Formula & Symmetry & Case & Method & Result \\
\hline
MAX-phase Ta$_2$GaC & - & (11$\bar{2}$0) surface, 4.6 Å thick & DFT-PBEsol & average nearest-neighbor distance 2.249 Å; extent of the slab's atomic coordinates along the surface normal 3.025 Å; shortest interatomic distance 2.052 Å \\
ordered Ge$_{0.5}$Si$_{0.5}$O$_2$ & #7 & (010) surface, 10.2 Å thick & DFT-PBEsol & average nearest-neighbor distance 1.647 Å; extent of the slab's atomic coordinates along the surface normal 6.885 Å; shortest interatomic distance 1.601 Å \\
NiZnGaBi & #156 & (11$\bar{2}$0) surface, 4.1 Å thick & DFT (LDA) & average nearest-neighbor distance 2.371 Å; extent of the slab's atomic coordinates along the surface normal 3.152 Å; shortest interatomic distance 2.251 Å \\
3R-calcium disilicide & #166 & (10$\bar{1}$1) surface, 16.1 Å thick & DFT-PBEsol & average nearest-neighbor distance 2.585 Å; extent of the slab's atomic coordinates along the surface normal 13.77 Å; shortest interatomic distance 2.352 Å \\
gadolinium oxyselenide & #139 & (101) surface, 7.3 Å thick & DFT-PBEsol & average nearest-neighbor distance 2.319 Å; extent of the slab's atomic coordinates along the surface normal 6.142 Å; shortest interatomic distance 2.168 Å \\
BeSnAs2 & R3m & (11-20) surface, 5.9 Å film & DFT (LDA) & average nearest-neighbor distance 2.315 Å; extent of the slab's atomic coordinates along the surface normal 4.524 Å; shortest interatomic distance 2.188 Å \\
WMoGeSi$_3$ & #38 & (010) surface, 4.6 Å thick & DFT-PBEsol & average nearest-neighbor distance 2.529 Å; extent of the slab's atomic coordinates along the surface normal 2.901 Å; shortest interatomic distance 2.497 Å \\
ZnGe2SiTe2 & R3m & sheet, 1 layer & PBE+D3(BJ) & average nearest-neighbor distance 2.505 Å; thickness between the outermost atoms 7.922 Å; a 4.110 Å \\
lanthanum aluminum germanide & #109 & (110) surface, 7.6 Å thick & DFT (LDA) & average nearest-neighbor distance 2.662 Å; extent of the slab's atomic coordinates along the surface normal 5.949 Å; shortest interatomic distance 2.435 Å \\
AlBN2 & - & sheet & DFT (LDA) & average nearest-neighbor distance 1.526 Å; thickness between the outermost atoms 0.000 Å; mean nearest-neighbour (NN) distance of boron for a coordination number of 3 1.498 Å; mean nearest-neighbour (NN) distance of aluminum for a coordination number of 3 1.750 Å \\
zinc-blende indium phosphide & - & (110) surface, 10.5 Å thick & DFT-PBE & average nearest-neighbor distance 2.560 Å; extent of the slab's atomic coordinates along the surface normal 8.871 Å; shortest interatomic distance 2.538 Å \\
SiAs & - & sheet & DFT-r2SCAN & average nearest-neighbor distance 2.357 Å; thickness between the outermost atoms 4.795 Å; a 3.672 Å; lattice parameter b 21.20 Å; mean nearest-neighbour (NN) distance of silicon for a coordination number of 4 2.373 Å \\
SrAg2 & Imma & (110) surface, 4.1 Å film & DFT-PBE & average nearest-neighbor distance 2.925 Å; extent of the slab's atomic coordinates along the surface normal 2.991 Å; shortest interatomic distance 2.803 Å \\
Ga$_3$Al$_3$As$_2$PSb$_3$ & #157 & (10$\bar{1}$0) surface, 6.3 Å thick & DFT-PBE & average nearest-neighbor distance 2.498 Å; extent of the slab's atomic coordinates along the surface normal 4.887 Å; shortest interatomic distance 2.422 Å \\
ordered GaP$_{0.5}$Sb$_{0.5}$ & #31 & (100) surface, 6.2 Å thick & DFT-PBE & average nearest-neighbor distance 2.440 Å; extent of the slab's atomic coordinates along the surface normal 4.872 Å; shortest interatomic distance 2.329 Å \\
VMo$_3$ & #65 & (010) surface, 8.8 Å thick & DFT-PBEsol & average nearest-neighbor distance 2.598 Å; extent of the slab's atomic coordinates along the surface normal 6.495 Å; shortest interatomic distance 2.587 Å \\